DFT results

r2SCAN+rVV10 run on isolated Pt adatom at the A-type step (square microfacet) of Ti(0001) finished: step-foot site energy referenced to the terrace = -0.817 eV
DFT-PBEsol run on single Rh adatom at a close-packed step on vicinal Pt(100) (remark: functionals disagree on its spin) finished: step-foot site energy referenced to the terrace = -0.246 eV